Computed values

crystal	space group	functional	result	experimental value
chalcopyrite CdGeP2	I-42d	HSE06 hybrid DFT	theoretical min. direct gap 1.75 eV	band gap = 1.8 eV (chalcopyrite, 298 K)
tetragonal SrZnSbF	P4/nmm, No. 129	HSE06 hybrid DFT	theoretical min. direct gap 0.56 eV; mass per unit volume 5.52 g/cm³; formation energy ΔE_cp relative to the most competing phases 3 meV atom⁻¹	-
tetragonal Ba2LuCuO4	P4/mmm, No. 123	HSE06 hybrid DFT	theoretical min. direct gap 3.39 eV	-
scheelite-type LaAsO4	-	HSE06 hybrid DFT	theoretical min. direct gap 6.35 eV; mass per unit volume 5.79 g/cm³; formation energy ΔE_cp relative to the most competing phases 9 meV atom⁻¹	-
cubic Na3BiO3	I-43m, No. 217	HSE06 hybrid DFT	theoretical min. direct gap 4.18 eV	-
tetragonal Rb2PtCl4	P4/mmm, No. 123	HSE06 hybrid DFT	theoretical min. direct gap 3.50 eV	-
trigonal MnZn2As2	P-3m1, No. 164	HSE06 hybrid DFT	theoretical min. direct gap 1.40 eV	-
RbScSe4	P4/nbm	HSE06 hybrid DFT	theoretical min. direct gap 1.60 eV	-